Formula; System; Functional; Remark; Initial-state Zn 1s binding-energy shift (relative to its element's mean in the defect-free film) [eV]; Initial-state Zn 1s binding-energy shift (relative to the same atom without the defect) [eV]
amorphous Ga-Zn oxide (Ga:Zn = 1:5); "Zn atom (bonded to 4 O; to 5 O without the defect; 2.27 Å from the defect) at an O vacancy holding one H (charge +1; as H on metal; the missing O was bonded to 1 Ga and 3 Zn; nearest metals Ga at 1.7 Å, Zn at 2.0 Å, Zn at 2.3 Å, Zn at 2.4 Å and Zn at 3.4 Å)"; DFT-r2SCAN; "not checked against measurements; a learned potential made the glass; without the cell's charged background, about 0.2 eV higher per unit of positive charge; with the core hole its sign may differ"; 0.38; 0.56
amorphous Ga-Zn oxide (Ga:Zn = 1:1); "Zn atom (bonded to 4 O and 1 H; to 4 O without the defect; 1.79 Å from the defect) at an O vacancy holding one H (charge +1; as H on metal; the missing O was bonded to 1 Ga and 3 Zn; nearest metals Zn at 2.0 Å, Zn at 2.0 Å, Ga at 2.1 Å, Zn at 2.1 Å and Ga at 3.2 Å)"; DFT-r2SCAN; "not checked against measurements; a learned potential made the glass; without the cell's charged background, about 0.2 eV higher per unit of positive charge; with the core hole its sign may differ"; 0.19; 0.28
non-crystalline In–Ga–Zn oxide with [In]:[Ga]:[Zn] = 2:1:3; "Zn atom (bonded to 4 O; to 5 O without the defect; 2.43 Å from the defect) at interstitial H (charge -1; as a hydroxyl; nearest metals Zn at 2.4 Å, Zn at 2.5 Å, Ga at 2.5 Å, In at 2.8 Å and Ga at 3.0 Å)"; DFT-r2SCAN; "not checked against measurements; a learned potential made the glass; metals trap two of the electrons, and in HSE06 such forms are almost never as stable as charge +1; includes a lasting rearrangement of the glass; without the cell's charged background, about 0.2 eV higher per unit of positive charge; with the core hole its sign may differ"; -0.30; -0.07
amorphous ternary oxide containing indium and zinc in a mole ratio of 1 to 5; "Zn atom (bonded to 4 O; 3.66 Å from the defect) (the lower in shift of 2 such) at an O vacancy holding one H (charge -1; as H on metal; the missing O was bonded to 1 In and 3 Zn; nearest metals Zn at 1.9 Å, Zn at 2.0 Å, Zn at 2.1 Å, In at 2.6 Å and Zn at 3.1 Å)"; DFT-r2SCAN; "not checked against measurements; a learned potential made the glass; metals trap two of the electrons, and in HSE06 such forms are almost never as stable as charge +1; without the cell's charged background, about 0.2 eV higher per unit of positive charge; with the core hole its sign may differ"; -0.20; -0.09
amorphous ternary oxide containing gallium and zinc in a mole ratio of 2 to 1; "Zn atom (bonded to 4 O; 3.93 Å from the defect) at interstitial H (charge +1; as a hydroxyl; nearest metals Ga at 2.3 Å, Zn at 2.6 Å, Zn at 2.6 Å, Ga at 3.0 Å and Zn at 3.3 Å)"; DFT-r2SCAN; "not checked against measurements; a learned potential made the glass; without the cell's charged background, about 0.2 eV higher per unit of positive charge; with the core hole its sign may differ"; -0.17; 0.00
amorphous ternary oxide containing indium and zinc in a mole ratio of 1 to 2; "Zn atom (bonded to 4 O; 3.74 Å from the defect) at an O vacancy (charge +2; the missing O was bonded to 2 In and 2 Zn; nearest metals Zn at 2.2 Å, In at 2.5 Å, In at 2.6 Å, Zn at 2.7 Å and Zn at 3.1 Å)"; DFT-r2SCAN; "not checked against measurements; a learned potential made the glass; without the cell's charged background, about 0.2 eV higher per unit of positive charge; with the core hole its sign may differ"; 0.11; -0.02